Calculated properties

crystal & case & functional & remark & result \\
\hline
CH$_{3}$N(CH$_{3}$)CH$_{2}$CHN(CH$_{3}$)CH$_{3}$* → CH$_{3}$N(CH$_{3}$)CH$_{2}$CH* + N(CH$_{3}$)$_{2}$* step on the Ni/Si-terminated NiSi(010) slab (bulk axes ordered b < a < c) & - & rev-vdW-DF2 & not checked against measurements & ΔE$_{rxn}$ (species adsorbed separately) -0.77 eV \\
the reaction Si3H8* → SiH3SiH2* + SiH3* on Co/Si-terminated CoSi(100) precovered with 3.4 CO per nm² & 1.17 nm² cell & optB88-vdW//rev-vdW-DF2 & not checked against measurements; it may split as it lands & ΔE$_{rxn}$ (species adsorbed separately) -1.33 eV \\
dissociation of adsorbed SiBrI$_{3}$ into SiBrI$_{2}$* and I* on Si-terminated Mo$_{5}$Si$_{3}$(110) & - & optB88-vdW//rev-vdW-DF2 & not checked against measurements & ΔE$_{rxn}$ (species adsorbed separately) -0.54 eV \\
reaction SiH3CH3* → CH3* + SiH3* on Ru/Si-terminated CsCl-type RuSi(110) precovered with 6.2 CO per nm² & simulation cell of 0.97 nm² in the surface plane & RPBE//rev-vdW-DF2 & not checked against measurements; it may split as it lands; the surface itself rearranges & ΔE$_{rxn}$ (species adsorbed separately) 0.33 eV \\
N$_{2}$O* → NO* + N* on Ru(0001) already carrying 5.9 × 10¹⁴ Cl adatoms/cm² & simulation cell of 1.02 nm² in the surface plane & RPBE//rev-vdW-DF2 & not checked against measurements & ΔE$_{rxn}$ (species adsorbed separately) -1.67 eV \\
the reaction N2H4* + F* → NH2NH* + HF* on Mo(321) precovered with 10.8 F per nm² & 1.11 nm² cell & r2SCAN+rVV10//rev-vdW-DF2 & not checked against measurements; the layer rearranges into a higher form than its reference, and a lower one may exist & ΔE$_{rxn}$ (species adsorbed separately) 0.52 eV \\
the reaction AlH2(N(CH3)2)* → AlH(N(CH3)2)* + H* on Al-terminated NiAl(100) & - & r2SCAN+rVV10//rev-vdW-DF2 & this method puts whole depositions too far uphill & ΔE$_{rxn}$ (species adsorbed separately) 0.13 eV \\
Si(110) with a monolayer of F (one on each outermost Si atom) & etch step (*Si)SiF3 + H2O(g) → *SiH + SiF3(OH)(g) (H2O breaking the last Si-Si back bond; once the site has reacted with 2 F2), periodic slab with a lateral area of 1.25 nm² & r2SCAN+rVV10 & not checked against measurements; may include the relief of strain in an etched pit & energy of the separated products relative to the separated reactants -2.12 eV; energy of the adsorbed products relative to the separated reactants -2.58 eV; desorption energy E$_{des}$ of the volatile product 0.46 eV \\
isomerization of the cyclic adsorbate cyclo[C(CH₃)(NCH₃)N(CH₃)SiH]* to ring-opened SiHC(CH₃)(NCH₃)₂* on Co(0001) & - & RPBE//rev-vdW-DF2 & not checked against measurements & ΔE$_{rxn}$ (species adsorbed separately) 1.03 eV \\
a-Al$_{3}$O$_{3}$N & reaction Al-N + H2 → Al-H + H-N of one molecule with one Al-N bond, for one 2.04 Å bond picked to give a low-energy transition state, where N bonded to 4 Al (at 107°, 110° and 112° to the bond) is displaced from Al bonded to 1 O and 3 N & rev-vdW-DF2 on r2SCAN+rVV10 geometries & the same calculation in r2SCAN+rVV10 missed its lab check on reaction energies; a learned potential made the glass; the search is unsure in glasses with a metal & energy change on reaction, starting from the free gas and the gas-free glass (negative when favoured) 0.54 eV \\
CHCHO* → C$_{2}$H$_{2}$* + O* on Rh(100) & - & RPBE//rev-vdW-DF2 & not checked against measurements & ΔE$_{rxn}$ (species adsorbed separately) -0.28 eV \\
amorphous Si$_{3}$N$_{4}$ slab bearing 4.3 NH$_{2}$ and 4.3 NH per square nanometer of surface & etch step (*N)2(*NH)SiF + HF(g) → (*N)(*NH)SiF2 + *NH (HF breaking the Si-N back bond (to *N)), Si site with initial bond lengths Si-F 1.61 Å and Si-N 1.70, 1.78, 1.82 Å, breaking the 1.78 Å bond, 1.16 nm² cell & RPBE//r2SCAN+rVV10 & not checked against measurements; one patch of a glass that a learned potential made; one site of one small amorphous model; the surface is metastable, as it has a lower form & ΔE$_{r}$ for the best of the sites examined (separated reactants to product) -1.71 eV \\
cyclo[CH(SiH$_{2}$)CHCHCHCH](ads) → C5H5(ads) + SiH$_{2}$(ads) over Co/Si-terminated CoSi$_{2}$ (110) & - & rev-vdW-DF2 & not checked against measurements & ΔE$_{rxn}$ (species adsorbed separately) -0.01 eV \\
dissociation of Ir(acac)(CO)* into Ir(CO)* and acac* on the Ir(100) surface & acac: acetylacetonate & RPBE//rev-vdW-DF2 & this method puts whole depositions too far uphill & ΔE$_{rxn}$ (species adsorbed separately) -0.18 eV \\
a-SnO$_{2}$ & reaction Sn-O + CH3OH → Sn-OCH3 + H-O of one molecule with one Sn-O bond, single 1.92 Å bond picked for low TS energy, attacked Sn 6-fold coordinated by O, leaving O 2-fold coordinated by Sn, bond angle at that O 140° & PBE0-D3(BJ) on r2SCAN+rVV10 geometries & the same calculation in r2SCAN+rVV10 missed its lab check on reaction energies; a learned potential made the glass; other bonds change too; the search is unsure in glasses with a metal; the attacked bond doesn't fully break & energy change on reaction, starting from the free gas and the gas-free glass (negative when favoured) 0.63 eV \\
the reaction SiHI2* → SiI2* + H* on Si/Ti-terminated C54-TiSi2(131) (axes a < b < c) & - & RPBE//rev-vdW-DF2 & not checked against measurements & ΔE$_{rxn}$ (species adsorbed separately) 0.33 eV \\